[TASK on r2SCAN geometries] MgZnO2 in space group Pmc2₁ with 1.56% H substitution on the O sublattice, 6.6×10²⁰ cm⁻³, ordered alloy, periodic array of neutral dopants, site beside 2 Mg and 2 Zn, at the undoped r2SCAN lattice, site symmetry m, no spin-orbit coupling (remark: the same calculation in HSE06 missed its lab check; another form is close in energy, and other methods may prefer it): optical effective mass along a (undoped host with as many electrons in rigid bands) = 0.446 m_e, optical effective mass along b (undoped host with as many electrons in rigid bands) = 0.473 m_e, optical effective mass along c (undoped host with as many electrons in rigid bands) = 0.458 m_e
[LAK on r2SCAN geometries] β-Ga2O3 (C2/m) with Re on 4.17% of the Ga sites (1.6×10²¹ cm⁻³), periodic array of neutral dopants, site beside 6 O, at the undoped r2SCAN lattice, site symmetry m, no spin-orbit coupling (remark: the same calculation in HSE06 missed its lab check; dopant states pin the Fermi level, so the carrier count is an estimate): optical effective mass along a (undoped host with as many electrons in rigid bands) = 0.352 m_e, optical effective mass along b (undoped host with as many electrons in rigid bands) = 0.350 m_e, optical effective mass normal to a and b (undoped host with as many electrons in rigid bands) = 0.341 m_e